DFT results

formula; space group; method; 589 nm refractive index along an indicatrix axis inclined at 15° to b; RI at 589 nm (vibration direction 27° from a); n(589 nm) at 37° from c
C₂₆H₂₈CoF₂N₄O₁₀; P-1; r2SCAN+rVV10 shifted to the HSE06 gap; 1.48; 1.78; 1.78